Relaxed structures from a DFT study of the aqueous cleavage of the Si-O bond of Si(OSiH3)(OH)2-OSiH3 (a cluster model of SiO2) by OH⁻; 4 further explicit waters

They can include metastable forms and fragments. Learned potentials proposed many of the starting structures.

The reactants' complex (17 H, 9 O and 3 Si atoms, charge -1, singlet), relaxed in B3LYP-D4 in a continuum of water:
29
pbc="F F F"
O 0.066 -0.398 -2.355
Si -0.471 0.307 -0.973
O 0.682 0.769 0.022
O -1.4 1.564 -1.495
Si -2.685 2.5 -1.088
O -1.514 -0.75 -0.247
Si -2.205 -1.229 1.158
O 0.076 2.872 1.542
O 1.441 -0.882 1.924
O 1.366 -3.156 0.436
O 2.29 -1.891 -1.864
O 3.188 0.517 -0.804
H 1.115 -0.222 1.237
H 0.85 -0.787 2.685
H -2.235 3.894 -0.857
H -3.334 1.986 0.145
H -3.668 2.487 -2.198
H -3.681 -1.207 1.007
H -1.819 -0.332 2.276
H -1.774 -2.613 1.476
H 0.029 3.632 0.944
H 0.312 2.1 0.953
H 0.857 -0.989 -2.251
H 0.44 -3.419 0.324
H 1.336 -2.368 1.039
H 2.762 -1.111 -1.486
H 1.987 -2.399 -1.073
H 2.253 0.667 -0.469
H 3.736 0.456 -0.008

The products' complex (17 H, 9 O and 3 Si atoms, charge -1, singlet), relaxed in B3LYP-D4 in a continuum of water:
29
pbc="F F F"
O 0.003 -0.371 0.891
Si 0.76 1.052 1.161
O 0.327 2.16 0.039
O 0.342 1.551 2.656
Si -0.868 2.055 3.647
O 0.776 -1.605 -1.198
Si 0.746 -3.221 -1.264
O 2.387 0.917 1.174
O -2.73 -0.121 0.726
O -0.593 -0.201 -2.965
O 3.08 -0.316 -1.125
O -1.903 1.583 -1.343
H 0.292 -0.898 0.052
H -0.518 2 -0.468
H -0.263 2.817 4.764
H -1.601 0.884 4.184
H -1.813 2.924 2.903
H 0.182 -3.825 -0.019
H 2.11 -3.806 -1.443
H -0.085 -3.726 -2.399
H 2.764 0.521 0.342
H -3.138 -0.959 0.463
H -1.77 -0.324 0.839
H 0.056 0.249 -3.525
H -0.049 -0.743 -2.315
H 2.224 -0.834 -1.226
H 3.108 0.283 -1.886
H -1.478 0.952 -1.979
H -2.348 1.002 -0.686

An intermediate (17 H, 9 O and 3 Si atoms, charge -1, singlet), relaxed in B3LYP-D4 in a continuum of water:
29
pbc="F F F"
O 1.434 -0.545 0.551
Si 0.526 -0.57 -0.882
O 0.994 -1.559 -2.167
O 1.48 0.77 -1.471
Si 1.227 2.09 -2.382
O -0.448 -1.933 -0.248
Si -0.785 -3.41 -0.859
O -0.878 0.386 -0.969
O -2.112 0.977 2.921
O -0.852 2.396 0.969
O -1.432 -1.684 2.346
O 1.772 1.878 1.735
H 1.156 -1.223 1.182
H 1.6 -1.119 -2.779
H 2.544 2.619 -2.828
H 0.424 1.792 -3.601
H 0.535 3.18 -1.643
H 0.418 -4.274 -0.991
H -1.459 -3.345 -2.183
H -1.716 -4.082 0.087
H -1.673 -0.116 -0.735
H -1.657 1.533 2.234
H -1.707 1.239 3.761
H -0.898 1.752 0.225
H 0.089 2.343 1.258
H -1.65 -0.741 2.518
H -1.103 -1.716 1.42
H 2.441 2.372 1.237
H 1.728 0.99 1.295
